At the DD-PBE0 level, hydrogen interstitial (H_i) in a-In-Ga-Zn-O with In:Ga:Zn = 1:3:2 (per-site values, averaged) (remark: a learned potential made the glass; not checked against measurements; in r2SCAN it would probably ionise first at some sites) shows a lowest saddle-point energy relative to the initial site for one H hop between metals, q = -1 of 0.79 eV.
According to DD-PBE0, single hydrogen atom at an oxygen vacancy site in a-In₂O₃ (per-site values, averaged) (remark: a learned potential made the glass; not checked against measurements; in r2SCAN it would probably ionise first at some sites) has a min. single-hop energy barrier for hydroxyl formation from H bound to metal, charge state +1 of 1.24 eV.
At the HSE06 level, oxygen vacancy in amorphous Ga–Zn–O (Ga:Zn = 1:1) (site-averaged (4 sites), O site coordinated by 2 Ga + 2 Zn) (remark: a learned potential made the glass; not checked against measurements) shows a smallest single-jump barrier for the vacancy to move, charge +2 of 0.65 eV.
According to HSE06 (relaxed in HSE06), H at an interstitial site in amorphous Ga-Zn oxide (Ga:Zn = 1:2 at. ratio) (per-site values, averaged) (remark: a learned potential made the glass; not checked against measurements; in r2SCAN it would probably ionise first at some sites) has a lowest saddle-point energy relative to the initial site for one H hop between metals, q = -1 of 0.82 eV.
At the DD-PBE0 level, H at an interstitial site in amorphous In-Ga oxide (In:Ga = 1:5 at. ratio) (per-site values, averaged) (remark: a learned potential made the glass; not checked against measurements; in r2SCAN it would probably ionise first at some sites) shows a lowest saddle-point energy relative to the initial site for one H hop between metals, q = -1 of 0.83 eV.
According to HSE06 (relaxed in HSE06), an interstitial H₂ molecule in amorphous In-Ga-Zn oxide (In:Ga:Zn = 1:3:6) (mean of void-adjacent sites) (remark: a learned potential made the glass; not checked against measurements) has a minimum activation energy for one-step splitting of H₂ into one metal-bonded H and one OH group at charge 0 of 0.51 eV and a lowest barrier for an elementary H₂ migration step at charge 0 of 0.96 eV.
According to HSE06, hydrogen interstitial in low-density a-InGaZnO₄ with a density of 5.24 g cm⁻³ (per-site values, averaged) (remark: a learned potential made the glass; not checked against measurements; in r2SCAN it would probably ionise first at some sites; a larger cell would probably lower r2SCAN's barrier at some sites) has a min. single-hop energy barrier for hydroxyl formation from H bound to metal, charge state -1 of 1.16 eV.
According to HSE06, interstitial H in amorphous In-Ga-Zn oxide (In:Ga:Zn = 1:1:2) (mean over 3 sites with 1 In + 1 Ga + 1 Zn around the hydroxyl's O) (remark: a learned potential made the glass; not checked against measurements) has a minimum single-hop proton migration barrier to another O, q = +1 of 0.65 eV.
At the HSE06 level, hydrogen interstitial (H_i) in a-In-Ga-Zn-O with In:Ga:Zn = 3:1:2 (per-site values, averaged) (remark: a learned potential made the glass; not checked against measurements; in r2SCAN it would probably ionise first at some sites) shows a lowest saddle-point energy relative to the initial site for one H hop between metals, q = -1 of 0.84 eV.
According to HSE06 (relaxed in HSE06), interstitial H in amorphous Ga-Zn oxide (Ga:Zn = 1:5) (mean over sites) (remark: a learned potential made the glass; not checked against measurements) has a minimum single-hop proton migration barrier to another O, q = +1 of 0.78 eV and a lowest saddle-point energy relative to the initial site for one H hop between metals, q = -1 of 0.83 eV.
According to r2SCAN, an O vacancy holding one H in amorphous In-Sn-Zn oxide (In:Sn:Zn = 3:1:2) (mean over sites) (remark: a learned potential made the glass; not checked against measurements; in r2SCAN it would probably ionise first at some sites) has a min. single-hop energy barrier for hydroxyl formation from H bound to metal, charge state +1 of 1.09 eV and a lowest saddle-point energy relative to the initial site for one H hop between metals, q = +1 of 1.45 eV.
According to DD-PBE0, hydrogen interstitial (H_i) in a-In-Ga-Zn-O with In:Ga:Zn = 3:2:1 (per-site values, averaged) (remark: a learned potential made the glass; not checked against measurements) has a minimum single-hop proton migration barrier to another O, q = +1 of 0.67 eV.
According to HSE06, two H trapped at one O vacancy in amorphous In–Ga–O with an In:Ga cation ratio of 1:1 (per-site values, averaged) (remark: a learned potential made the glass; not checked against measurements) has a minimum single-hop activation energy for 2 M–H → M–H + OH (q = 0) of 1.35 eV and a lowest saddle-point energy relative to the initial site for one H hop between metals, q = 0 of 1.18 eV.
According to r2SCAN, substitutional hydrogen on an oxygen site, H_O, in amorphous indium gallium zinc oxide (In:Ga:Zn = 3:1:1) (per-site values, averaged) (remark: a learned potential made the glass; not checked against measurements; in r2SCAN it would probably ionise first at some sites) has a min. single-hop energy barrier for hydroxyl formation from H bound to metal, charge state +1 of 1.08 eV and a lowest saddle-point energy relative to the initial site for one H hop between metals, q = +1 of 1.37 eV.
At the HSE06 level, oxygen vacancy in amorphous In–Zn–O (In:Zn = 1:5) (site-averaged (4 sites), O site coordinated by 2 In + 2 Zn) (remark: a learned potential made the glass; not checked against measurements) shows a smallest single-jump barrier for the vacancy to move, charge +2 of 0.48 eV.
At the HSE06 level, an interstitial H₂ molecule in amorphous In-Ga-Zn oxide (In:Ga:Zn = 2:3:1) (mean of void-adjacent sites) (remark: a learned potential made the glass; not checked against measurements) shows a minimum activation energy for one-step splitting of H₂ into one metal-bonded H and one OH group at charge 0 of 0.62 eV and a lowest barrier for an elementary H₂ migration step at charge 0 of 1.01 eV.